First-principles data

According to PBEsol, trigonal K2TeO3 (potassium tellurite) (P321, no. 150) has a hole mass (harmonic mean over directions) of 2.781 m_e, a shear modulus (Hill average) of 11.58 GPa, a Young's modulus (Hill average) of 30.09 GPa, an elastic constant C11 of 50.19 GPa and an elastic constant C12 of 23.39 GPa.
At the r2SCAN level, stannite Ag2CdGeSe4 (remark: doubtful: the gap is so narrow that the bands may be inverted) shows a hole mass (harmonic mean over directions) of 0.128 m_e.
According to LDA, monoclinic SnGe5S2Te4 (Cm, no. 8) has a hole mass (harmonic mean over directions) of 0.340 m_e.
At the PBEsol level, tetragonal Tl2HSI (P4mm, no. 99) shows a hole mass (harmonic mean over directions) of 0.323 m_e.